| Formula | Symmetry | System | Functional | Remark | Quadrupole coupling eQVzz/h of ¹⁷O [MHz] | Net spin on the atom (in its Voronoi cell) [electrons] |
|---|---|---|---|---|---|---|
| monoclinic HfO2 | P21/c | Ta on Hf's site next to interstitial N, charge -3, spin 1/2, about C1 symmetry, nucleus: O with 1 Ta at 2.00 Å and 2 Hf at 2.03 Å, 2.0 Å from the atom with the most spin | r²SCAN on HSE06 geometries | - | 2.07 | 0.035 |
| corundum (alumina) | - | Zn atom occupying an Al lattice site complexed with a Mg atom occupying an Al lattice site (Zn_Al–Mg_Al), charge +1, spin 3/2, about C1 symmetry, nucleus: O with 3 Al at 1.87 to 2.06 Å and 1 Mg at 2.33 Å, with the most spin | r²SCAN on HSE06 geometries | - | -9.63 | 0.594 |
| m-zirconia | - | interstitial H complexed with a Sc atom occupying a Zr lattice site (H_i–Sc_Zr), charge +1, spin 1/2, about C1 symmetry, nucleus: O with 1 H at 1.85 Å, 2 Zr at 2.07 to 2.20 Å and 1 Sc at 2.11 Å, 2.68 Å from the atom with the most spin | r²SCAN on HSE06 geometries | a lower, rearranged state exists | -1.55 | 0.104 |